Simulation summary

## Langmuir–Hinshelwood step cyclo[CH(O)CHCHCHCHCH](a) + O(a) → cyclo[CCHCHCH(O)CHCH](a) + OH(a) over Ir(100)
rev-vdW-DF2 results
remark: the barrier may be too low, as DFT didn't follow the whole path
C-H distance in the transition state (breaking bond): 1.63 Å
H-O distance in the transition state (forming bond): 1.13 Å
magnitude of the transition state's imaginary frequency (rigid slab): 632 cm-1
net Bader charge on the adsorbate in the transition state: -1.31 e
zero-point correction to the forward barrier: -0.17 eV

## the reaction cyclo[CH(CH3)CH2CH2CH2CH2]* → cyclo[C(CH3)CH2CH2CH2CH2]* + H* on Rh(100)
rev-vdW-DF2 results
C-H distance in the transition state (breaking bond): 1.51 Å
magnitude of the transition state's imaginary frequency (rigid slab): 807 cm-1
net Bader charge on the adsorbate in the transition state: 0.02 e
zero-point correction to the forward barrier: -0.16 eV

## the reaction Ru(CH3)Cp(CO)2* → Ru(cyclo[CCHCHCHCH])(CH3)(CO)2* + H* on Ru(0001) precovered with 7.5 CO per nm², 1.59 nm² cell
rev-vdW-DF2 results
C-H distance in the transition state (breaking bond): 1.52 Å
magnitude of the transition state's imaginary frequency (rigid slab): 915 cm-1
net Bader charge on the adsorbate in the transition state: -0.73 e
zero-point correction to the forward barrier: -0.17 eV